transition-state theory on HSE06-D3(BJ)//r²SCAN+rVV10 gives MoCl5 adsorbed on a full inhibitor layer of pivalic acid (bound by tBuCOOH + OH* → C5H9O2* + H2O; 2.8 per nm²), less one molecule per cell, on amorphous SiO2 with 4.1 OH per nm² (1.45 nm² cell) (remark: not checked against measurements; one patch of a glass that a learned potential made; the slab has a lower form; with estimated vibrations) a k_B T² d ln k_des/dT for molecular desorption at 400 °C of 1.10 eV, a lg(k_des/s⁻¹), molecular desorption, T = 250 °C of 6.8, a lg(k_des/s⁻¹), molecular desorption, T = 400 °C of 9.2 and a lg(k_des/s⁻¹), molecular desorption, T = 550 °C of 10.7.
transition-state theory on optB88-vdW//r²SCAN+rVV10 gives methanethiol adsorbed on amorphous Si3N4 with 4.3 NH2 and 4.3 NH per nm² (1.16 nm² cell) (remark: not checked against measurements; one patch of a glass that a learned potential made; the slab has a lower form) a k_B T² d ln k_des/dT for molecular desorption at 250 °C of 0.57 eV, a lg(k_des/s⁻¹), molecular desorption, T = 150 °C of 9.2, a lg(k_des/s⁻¹), molecular desorption, T = 250 °C of 10.5, a lg(k_des/s⁻¹), molecular desorption, T = 350 °C of 11.3 and a lg(k_des/s⁻¹), molecular desorption, T = 450 °C of 12.0.